Compound & Symmetry & Case & Method & Remark & Gallium-69 contact hyperfine constant [MHz] & Ga-69 dipolar hyperfine constant A_dip (A∥ = A_iso + 2A_dip) [MHz] \\
\hline
beta-Ga2O3 & C2/m & Al on Ga's site next to Ti on Ga's site, charge 0, spin 1/2, on the Ga site with 6 O at a mean 2.00 Å and the Ga site with 6 O at a mean 2.00 Å, about C1 symmetry, nucleus: Ga with 4 O at 1.83 to 1.86 Å, 3.46 Å from the atom with the most spin & r2SCAN on HSE06 geometries & rough, as it's sensitive to the k-mesh; the isotropic part lacks core polarization; in a test radical the isotropic part was over 25% off the all-electron value & 5.24 & 0.50 \\
alpha-gallium mononitride & - & Be–As defect pair (Be_Ga–As_N), charge 0, spin 1/2, about Cs symmetry, nucleus: Ga with 3 N at 1.92 to 1.94 Å and 1 As at 2.30 Å, 2.3 Å from the atom with the most spin, mean of 2 alike & hybrid DFT (HSE06) & the isotropic part lacks core polarization & -33.0 & 5.59 \\
zincblende gallium monoarsenide & F-43m, cubic & Zn–Ga defect pair (Zn_Ga–Ga_As), charge 0, spin 1/2, about Cs symmetry, nucleus: Ga with 3 Ga at 2.40 to 2.50 Å, part of the defect and with the most spin & r2SCAN on HSE06 geometries & probably depends on the cell's size; the isotropic part lacks core polarization; in a test radical the isotropic part was over 25% off the all-electron value & -149 & 75.9 \\
InGaZnO4 & P2/m & W on In's site next to a vacancy of Ga, Ga and Zn ordered in rows, charge -1, spin 1/2, on the In site with 6 O at a mean 2.19 Å, about C1 symmetry, nucleus: Ga with 5 O at 1.79 to 2.14 Å, 3.62 Å from the atom with the most spin & DD-PBE0 on HSE06 geometries & sensitive to the k-mesh; the isotropic part lacks core polarization & 24.1 & 1.61 \\